Calculated properties

compound & symmetry & case & functional & remark & result \\
\hline
Ru(0001), with a quarter layer of O in hcp hollows (2×2) & - & C atom (bonded to H, 2 C and Ru; one of 5 alike) of intact adsorbed (2,4-dimethylpentadienyl)(ethylcyclopentadienyl)ruthenium, coverage 0.99 per nm² & PBEsol ΔSCF on r2SCAN+rVV10 geometries & not checked against measurements & core-level C 1s binding-energy shift (relative to C bonded to H, 2 C and Ru in gaseous Ru(EtCp)(dmpd), a mean over 5 such atoms, after adding the adsorbate-free surface's work function) 0.40 eV \\
low-cristobalite SiO$_{2}$(101) (single-silanol coverage: 4.9 nm⁻²) & - & band of the antisymmetric C-H stretch of CH3 bonded to N (the lower in wavenumber of 2 such; 2 modes per cell) at the reacting site after the step Al-O-H* + Hf(NMe2)4 → Al-O-Hf(NMe2)3* + HNMe2 (earlier: AlMe3 monomer binds at O-H and loses Me as CH4, then H2O replaces the grafted group's Me with OH, releasing CH4 (twice)), 1.6 nm² surface cell & r2SCAN+rVV10 & such values missed their lab check in r2SCAN+rVV10; the product may have lower forms & intensity-weighted mean harmonic frequency 2969 cm^-1; anharmonic frequency (Morse estimate) 2840 cm^-1; harmonic frequency with H replaced by D 2199 cm^-1 \\
HfN & Fm-3m & Br trapped at a vacancy of N, Br next to 6 Hf and 12 N, including the vacancy's formation, Br taken from HBr with release of H2, removed N referred to the pure element & r²SCAN & not checked against measurements & energy of solution ΔE$_{sol}$ (ZPE not included) 8.23 eV; ZPE-corrected solution energy 8.25 eV \\
hydrogenated amorphous silicon carbide (SiC:H) with 42% H (modelled as Si40C44H60) & - & reaction Si-C + CH3OH → Si-OCH3 + H-C of one molecule with one Si-C bond, at one 1.88 Å bond picked for a low transition state, with the attacked Si bonded to 4 C, and the leaving C to 4 Si at angles of 85°, 119° and 137° to the bond, in the product & r2SCAN+rVV10 & the glass is a bond-switching model; other bonds change too; the attacked bond doesn't fully break & q$_{Bader}$(attacked Si) 2.75 e; net Bader charge on the departing C -2.27 e; Bader effective charge of the O atom originating from the molecule -1.38 e; atoms-in-molecules (AIM) net charge of the transferred hydrogen 0.11 e \\
TiC & Fm-3m & Y migration by the vacancy mechanism, on Ti's site, paired with a vacancy of Ti & r²SCAN & not checked against measurements; an upper bound; a lower path may be missing; activation energies built on it missed their lab check & migration energy for three-dimensional diffusion 5.52 eV; peak energy of the highest impurity–vacancy exchange step, measured from the most strongly bound impurity–vacancy pair 5.44 eV \\
amorphous 3:1:1 indium-gallium-zinc oxide & - & O atom (bonded to 4 In; to 3 In, 1 Ga and 1 Zn without the defect; 1.73 Å from the defect) at an O vacancy (charge +2; the missing O was bonded to 4 In; nearest metals In at 2.2 Å, In at 2.4 Å, In at 2.5 Å, In at 2.8 Å and Zn at 3.3 Å) & r²SCAN & not checked against measurements; a learned potential made the glass; includes a lasting rearrangement of the glass; without the cell's charged background, about 0.2 eV higher per unit of positive charge; with the core hole its sign may differ & initial-state chemical shift of the O 1s binding energy from its mean in the defect-free film 0.35 eV; change in the atom's initial-state O 1s binding energy on introducing the defect 0.27 eV \\
bare Ge(100) slab with p(2×2) dimer buckling & - & surface Ge atom (bonded to 3 Ge, and to Hf of the adsorbate; 0.4 Å below the adsorbate-free surface's top heavy atom) beside the adsorbed product of the step Hf(NMe2)3* → Hf(NMe2)2* + NMe2* (earlier: Hf(NMe2)4 dissociates at its bond to NMe2), at a coverage of 0.78/nm² & r2SCAN+rVV10 & the product may have lower forms & Ge-Ge bond length (min) 2.48 Å; longest Ge-Ge bond distance 2.59 Å; bond length between surface Ge and adsorbate Hf 2.64 Å \\
isolated GaN(0001) slab of 7 cation planes built from the P6_3mc wurtzite phase & - & 2×2 cell, 3 pairs of OH⁻ (+ face) and H⁺ (− face), 1 Ga → Y per 35 Å² cell, dopants in the outermost cation plane at the + face & r2SCAN on r2SCAN+rVV10 geometries & the same calculation in r2SCAN+rVV10 missed its lab check & dopant segregation energy E$_{seg}$ referenced to the film's middle layers (negative when segregation is favoured) -3.609 eV per Y \\
wurtzite ZnO, clean (10-10) surface & - & ordered monolayer of the amine C8H19N (R-NH2 → RNH2*, R = octyl), molecules packed at 2.98 per nm², 1 to a cell & BEEF-vdW on rev-vdW-DF2 geometries & this kind of calculation missed its lab check; such changes were mostly too negative & vacuum level shift ΔE$_{vac}$ on coating, excluding band bending -2.04 eV \\
slab model of the orthorhombic Pca21 Hf$_{0.5}$Zr$_{0.5}$O$_{2}$ (111) surface (free-standing, 6 cation layers) & - & polar axis c, Hf and Zr in alternate planes, with 1 × (OH⁻ added on the positive face and H⁺ added on the negative face), doped with 1 La for Hf and 1 interstitial H per 45 Å² cell, dopants in the outermost cation layer at the polarization's negative face & r2SCAN+rVV10 & not checked against measurements & mean Δ bond vector, doped vs undoped, cation layer 1 from the positive end of the polarization 0.00 Å; mean Δ bond vector, doped vs undoped, cation layer 2 from the positive end of the polarization 0.00 Å; mean Δ bond vector, doped vs undoped, cation layer 3 from the positive end of the polarization 0.00 Å; mean Δ bond vector, doped vs undoped, cation layer 4 from the positive end of the polarization 0.01 Å; mean Δ bond vector, doped vs undoped, cation layer 5 from the positive end of the polarization 0.08 Å; mean Δ bond vector, doped vs undoped, cation layer 6 from the positive end of the polarization 0.35 Å \\
hydroxylated monoclinic ZrO$_{2}$(001) surface (7.5 bridging OH/nm²) & - & C atom (in C6H16HfN2; bonded to 3 H and C; C-C 1.53 Å) of the adsorbed product of the step O-H* + O-Hf(NEtMe)3* → (O)2Hf(NEtMe)2* + HNEtMe (earlier: Hf(NEtMe)4 binds at O-H and loses NEtMe as HNEtMe), at a coverage of 0.93/nm² & PBEsol ΔSCF on r2SCAN+rVV10 geometries & its lab check passed, but had no case like this; the product may have lower forms & C 1s binding energy (referenced to the vacuum level of the adsorbate-free surface, calibrated to one measured line) 289.37 eV \\
O vacancy capturing one H in amorphous In-Ga-O (In:Ga = 1:2) & - & defect charge 0, H bridging Ga and In at 1.63 and 2.27 Å respectively, H to nearest O 2.63 Å & r²SCAN & a learned potential made the glass & Bader charge of the hydrogen atom -0.41 e \\